First-principles data

[harmonic transition-state theory on RPBE//rev-vdW-DF2] reaction Rh(cod)(Cp)* → Rh(Cp)* + cod* on Rh(111) precovered with 5.1 H per nm², 1.57 nm² cell, cod: 1,5-cyclooctadiene (remark: DFT didn't follow the whole path; may be too fast, as any rise to the separated fragments isn't counted; the reactant is unbound in this method, so this means little): log10 of the forward rate coefficient in s⁻¹ at 200 °C = -5.7, log10 of the forward rate coefficient in s⁻¹ at 300 °C = -2.2, log10 of the forward rate coefficient in s⁻¹ at 400 °C = 0.2
[harmonic transition-state theory on rev-vdW-DF2] the reaction H2O* + O* → 2 OH* on Mo(110) precovered with 8.0 O per nm², 1.12 nm² cell (remark: this method missed its lab check on clean surfaces' barriers; the layer rearranges into a higher form than its reference, and a lower one may exist): log10 of the forward rate coefficient in s⁻¹ per surface site at 200 °C, for unit coverages of the reactants = 8.6, log10 of the forward rate coefficient in s⁻¹ per surface site at 300 °C, for unit coverages of the reactants = 9.3, log10 of the forward rate coefficient in s⁻¹ per surface site at 400 °C, for unit coverages of the reactants = 9.8, log10 of the reverse rate constant in s⁻¹ at 300 °C, per site at unit coverages = 7.1
[harmonic transition-state theory on rev-vdW-DF2] reaction NiCp(NO)* → Ni(Cp)* + NO* on Ni/Si-terminated NiSi(111) precovered with 2.6 Si per nm², 1.16 nm² cell (remark: this method missed its lab check on clean surfaces' barriers; an adsorbed state may be short-lived; may be too fast, as any rise to the separated fragments isn't counted): log10 of the forward rate coefficient in s⁻¹ at 200 °C = 10.4, log10 of the forward rate coefficient in s⁻¹ at 300 °C = 10.8, log10 of the forward rate coefficient in s⁻¹ at 400 °C = 11.1
[harmonic transition-state theory on optB88-vdW//rev-vdW-DF2] IrCl(CO)3* dissociation to Ir(CO)3* + Cl* on O/Ir(111) with 7.8 O atoms/nm², 1.03 nm² cell (remark: the same calculation in rev-vdW-DF2 missed its lab check on clean surfaces' barriers; may be too fast, as any rise to the separated fragments isn't counted): log10 of the forward rate coefficient in s⁻¹ at 200 °C = 4.2, log10 of the forward rate coefficient in s⁻¹ at 300 °C = 5.6, log10 of the forward rate coefficient in s⁻¹ at 400 °C = 6.7, log10 of the reactive sticking probability at 300 °C, assuming no blocking by the layer = 0.0
[harmonic transition-state theory on rev-vdW-DF2] MoO2Br2(a) → MoO2Br(a) + Br(a) on Si-terminated Mo3Si(110) predosed to a coverage of 14.8 H atoms/nm², 1.35 nm² cell (remark: this method missed its lab check on clean surfaces' barriers; the layer rearranges into a higher form than its reference, and a lower one may exist; the barrier may be too high, as the path starts above the reactants' lowest state; may be too fast, as any rise to the separated fragments isn't counted): log10 of the forward rate coefficient in s⁻¹ at 200 °C = -2.0, log10 of the forward rate coefficient in s⁻¹ at 300 °C = 0.7, log10 of the forward rate coefficient in s⁻¹ at 400 °C = 2.5
[harmonic transition-state theory on RPBE//rev-vdW-DF2] reaction AlCpCl* → AlCl* + (Cp)* on Al-terminated D023-ZrAl3(110): log10 of the forward rate coefficient in s⁻¹ at 200 °C = 9.3, log10 of the forward rate coefficient in s⁻¹ at 300 °C = 9.8, log10 of the forward rate coefficient in s⁻¹ at 400 °C = 10.2, log10 of the reverse rate constant in s⁻¹ at 300 °C, per site at unit coverages = 10.1
[harmonic transition-state theory on RPBE//rev-vdW-DF2] *CH2CCH2O → *CHCCH2O + *H over Co(0001): log10 of the forward rate coefficient in s⁻¹ at 200 °C = 10.0, log10 of the forward rate coefficient in s⁻¹ at 300 °C = 10.5, log10 of the forward rate coefficient in s⁻¹ at 400 °C = 10.8, log10 of the reverse rate constant in s⁻¹ at 300 °C, per site at unit coverages = 5.4
[harmonic transition-state theory on r2SCAN+rVV10//rev-vdW-DF2] CH3CH(CH3)OH* dissociation to CH3CH(CH3)O* + H* on O/Ru(0001) with 9.8 O atoms/nm², 1.02 nm² cell (remark: the same calculation in rev-vdW-DF2 missed its lab check on clean surfaces' barriers; may be too fast, as any rise to the separated fragments isn't counted): log10 of the forward rate coefficient in s⁻¹ at 200 °C = -0.9, log10 of the forward rate coefficient in s⁻¹ at 300 °C = 1.5, log10 of the forward rate coefficient in s⁻¹ at 400 °C = 3.2
[harmonic transition-state theory on r2SCAN+rVV10//rev-vdW-DF2] reaction WBr5* + H* → WBr4* + HBr* on Si-terminated tetragonal WSi2(112) precovered with 7.2 H per nm², supercell area of 1.24 nm² (remark: the same calculation in rev-vdW-DF2 missed its lab check on clean surfaces' barriers; the layer rearranges into a higher form than its reference, and a lower one may exist; the barrier may be too high, as the path starts above the reactants' lowest state; may be too fast, as any rise to the separated fragments isn't counted): log10 of the forward rate coefficient in s⁻¹ per surface site at 200 °C, for unit coverages of the reactants = -9.7, log10 of the forward rate coefficient in s⁻¹ per surface site at 300 °C, for unit coverages of the reactants = -5.7, log10 of the forward rate coefficient in s⁻¹ per surface site at 400 °C, for unit coverages of the reactants = -2.8
[harmonic transition-state theory on optB88-vdW//rev-vdW-DF2] surface reaction Ta(CH3OH)(CH3O)2N* → Ta(CH3O)2N* + CH3OH* on the N termination of ε-phase TaN(10-11) (remark: the same calculation in rev-vdW-DF2 missed its lab check on barriers; the barrier may be too low, as DFT didn't follow the whole path): log10 of the forward rate coefficient in s⁻¹ at 200 °C = 10.2, log10 of the forward rate coefficient in s⁻¹ at 300 °C = 10.8, log10 of the forward rate coefficient in s⁻¹ at 400 °C = 11.1, log10 of the reverse rate constant in s⁻¹ at 300 °C, per site at unit coverages = 4.9
[harmonic transition-state theory on rev-vdW-DF2] the reaction RuH2(PF3)4* → RuH(PF3)4* + H* on Al-terminated RuAl(100) precovered with 13.6 H per nm², 1.61 nm² cell (remark: this method missed its lab check on clean surfaces' barriers; an adsorbed state may be short-lived; it may split as it lands; only an estimate, as no saddle converged; may be too fast, as any rise to the separated fragments isn't counted): log10 of the forward rate coefficient in s⁻¹ at 200 °C = 12.3, log10 of the forward rate coefficient in s⁻¹ at 300 °C = 12.3, log10 of the forward rate coefficient in s⁻¹ at 400 °C = 12.4
[harmonic transition-state theory on optB88-vdW//rev-vdW-DF2] cyclo[C(CHCH)CHCHCHCH](ads) → cyclo[C(CHC)CHCHCHCH](ads) + H(ads) over Al-terminated Ni2Al3 (10-11) (remark: the same calculation in rev-vdW-DF2 missed its lab check on barriers): log10 of the forward rate coefficient in s⁻¹ at 200 °C = 4.4, log10 of the forward rate coefficient in s⁻¹ at 300 °C = 6.0, log10 of the forward rate coefficient in s⁻¹ at 400 °C = 7.1, log10 of the reverse rate constant in s⁻¹ at 300 °C, per site at unit coverages = 2.6
[harmonic transition-state theory on optB88-vdW//rev-vdW-DF2] dissociation of adsorbed AlF2 into AlF* and F* on Al-terminated NiAl(100) (remark: the same calculation in rev-vdW-DF2 missed its lab check on barriers): log10 of the forward rate coefficient in s⁻¹ at 200 °C = 8.9, log10 of the forward rate coefficient in s⁻¹ at 300 °C = 9.7, log10 of the forward rate coefficient in s⁻¹ at 400 °C = 10.1, log10 of the reverse rate constant in s⁻¹ at 300 °C, per site at unit coverages = 5.9
[harmonic transition-state theory on RPBE//rev-vdW-DF2] reaction CH2C(CH2)NC* → CH2CCH2* + CN* on Ni-terminated δ-Ni2Si(100) (axes b < a < c) precovered with 8.6 SiCl per nm², 1.05 nm² cell (remark: the layer has a lower arrangement that the search missed; the layer rearranges into a higher form than its reference, and a lower one may exist): log10 of the forward rate coefficient in s⁻¹ at 200 °C = -14.5, log10 of the forward rate coefficient in s⁻¹ at 300 °C = -10.1, log10 of the forward rate coefficient in s⁻¹ at 400 °C = -6.9
[harmonic transition-state theory on optB88-vdW//rev-vdW-DF2] Si3H8(a) → SiH3SiH2SiH2(a) + H(a) on Si-terminated CoSi2(111) predosed to a coverage of 9.0 Cl atoms/nm², 1.12 nm² cell (remark: the same calculation in rev-vdW-DF2 missed its lab check on clean surfaces' barriers; the surface itself rearranges; the layer rearranges into a higher form than its reference, and a lower one may exist; may include a further rebuilding of the surface; a lower path may have been missed): log10 of the forward rate coefficient in s⁻¹ at 200 °C = -10.2, log10 of the forward rate coefficient in s⁻¹ at 300 °C = -6.4, log10 of the forward rate coefficient in s⁻¹ at 400 °C = -3.7, log10 of the reverse rate constant in s⁻¹ at 300 °C, per site at unit coverages = 0.9, log10 of the reactive sticking probability at 300 °C, assuming no blocking by the layer = -18.4
[harmonic transition-state theory on RPBE//rev-vdW-DF2] Si3H8* dissociation to SiH3SiH2SiH2* and H* on the Co/Si-terminated CoSi(100) surface at a preadsorbed Cl coverage of 8.5 nm⁻², 1.17 nm² cell (remark: the surface itself rearranges; it may split as it lands; the layer rearranges into a higher form than its reference, and a lower one may exist; the reactant is unbound in this method, so this means little): log10 of the forward rate coefficient in s⁻¹ at 200 °C = -7.9, log10 of the forward rate coefficient in s⁻¹ at 300 °C = -4.6, log10 of the forward rate coefficient in s⁻¹ at 400 °C = -2.2
[harmonic transition-state theory on optB88-vdW//rev-vdW-DF2] SiH3Cl* → SiH3* + Cl* on TaSi2(10-12), Si-terminated, 7.9 CH3 nm⁻² precoverage, 1.53 nm² cell (remark: the same calculation in rev-vdW-DF2 missed its lab check on clean surfaces' barriers; the surface itself rearranges; an adsorbed state may be short-lived; it may split as it lands; the layer has a lower arrangement that the search missed; the barrier may be far too high, as the path may not begin at the reactant's lowest pose; the saddle has no imaginary mode on a rigid slab; further bonds break past the saddle): log10 of the forward rate coefficient in s⁻¹ at 200 °C = 3.1, log10 of the forward rate coefficient in s⁻¹ at 300 °C = 4.7, log10 of the forward rate coefficient in s⁻¹ at 400 °C = 5.9
[harmonic transition-state theory on rev-vdW-DF2] CH3CH* dissociation to CH2CH* + H* over Si-terminated HfSi(210) (lattice constants b < c < a) (remark: this method missed its lab check on barriers): log10 of the forward rate coefficient in s⁻¹ at 200 °C = 5.9, log10 of the forward rate coefficient in s⁻¹ at 300 °C = 7.2, log10 of the forward rate coefficient in s⁻¹ at 400 °C = 8.1, log10 of the reverse rate constant in s⁻¹ at 300 °C, per site at unit coverages = 9.4
[harmonic transition-state theory on RPBE//rev-vdW-DF2] the reaction Al(CH3CH(CH2)CH3)2(Cp)* → Al(CH3CH(CH2)CH3)(Cp)* + CH3CH(CH2)CH3* on Al/Ir-terminated IrAl(110) (remark: an adsorbate's ring lies on the surface, and has nearly left its metal): log10 of the forward rate coefficient in s⁻¹ at 200 °C = 9.9, log10 of the forward rate coefficient in s⁻¹ at 300 °C = 10.4, log10 of the forward rate coefficient in s⁻¹ at 400 °C = 10.8, log10 of the reverse rate constant in s⁻¹ at 300 °C, per site at unit coverages = 3.7
[harmonic transition-state theory on rev-vdW-DF2] the reaction cyclo[CH2CH2CH2CHCH2CH2CHCH]* → cod* + H* on Pt(111), cod: 1,5-cyclooctadiene (remark: this method missed its lab check on barriers): log10 of the forward rate coefficient in s⁻¹ at 200 °C = 5.6, log10 of the forward rate coefficient in s⁻¹ at 300 °C = 7.0, log10 of the forward rate coefficient in s⁻¹ at 400 °C = 8.1, log10 of the reverse rate constant in s⁻¹ at 300 °C, per site at unit coverages = 5.6
[harmonic transition-state theory on optB88-vdW//rev-vdW-DF2] decomposition of adsorbed SiH4 to adsorbed SiH3 and adsorbed H on silicon-terminated NbSi2(10-12) with 13.7 preadsorbed silicon atoms per square nanometer, 1.53 nm² cell (remark: the same calculation in rev-vdW-DF2 missed its lab check on clean surfaces' barriers; the layer has a lower arrangement that the search missed): log10 of the forward rate coefficient in s⁻¹ at 200 °C = 3.6, log10 of the forward rate coefficient in s⁻¹ at 300 °C = 4.9, log10 of the forward rate coefficient in s⁻¹ at 400 °C = 5.8, log10 of the reverse rate constant in s⁻¹ at 300 °C, per site at unit coverages = -1.5, reactive sticking coefficient at 300 °C (log10) = -5.9
[harmonic transition-state theory on optB88-vdW//rev-vdW-DF2] CH4(a) → CH3(a) + H(a) on Ti5Si3(0001)-Si/Ti (remark: the same calculation in rev-vdW-DF2 missed its lab check on barriers; the program warned about an electronic state): log10 of the forward rate coefficient in s⁻¹ at 200 °C = 7.4, log10 of the forward rate coefficient in s⁻¹ at 300 °C = 8.0, log10 of the forward rate coefficient in s⁻¹ at 400 °C = 8.5, log10 of the reverse rate constant in s⁻¹ at 300 °C, per site at unit coverages = -6.4, reactive sticking coefficient at 300 °C (log10) = -4.0
[harmonic transition-state theory on rev-vdW-DF2] reaction TiCpCl3* → TiCl3* + (Cp)* on Si-terminated C54-TiSi2(111) precovered with 7.3 CH3 per nm², 1.36 nm² cell (remark: this method missed its lab check on clean surfaces' barriers; the surface itself rearranges; the layer rearranges into a lower form than its reference; counts from the reactant's rearranged layer; the top may be too high, as its layer is in a higher form than the reactant's; may include a further rebuilding of the surface; only an estimate, as no saddle converged; may be too fast, as any rise to the separated fragments isn't counted): log10 of the forward rate coefficient in s⁻¹ at 200 °C = -17.0, log10 of the forward rate coefficient in s⁻¹ at 300 °C = -11.4, log10 of the forward rate coefficient in s⁻¹ at 400 °C = -7.5
[harmonic transition-state theory on optB88-vdW//rev-vdW-DF2] Si2H6* → SiH3SiH2* + H* on NiSi2(111), Si-terminated, 7.8 CO nm⁻² precoverage, 1.15 nm² cell (remark: the same calculation in rev-vdW-DF2 missed its lab check on clean surfaces' barriers; the surface itself rearranges; the layer rearranges into a lower form than its reference; the layer has a lower arrangement that the search missed; counts from the reactant's rearranged layer; the top may be too high, as its layer is in a higher form than the reactant's; the layer is metastable; only an estimate, as no saddle converged): log10 of the forward rate coefficient in s⁻¹ at 200 °C = 6.4, log10 of the forward rate coefficient in s⁻¹ at 300 °C = 7.3, log10 of the forward rate coefficient in s⁻¹ at 400 °C = 8.0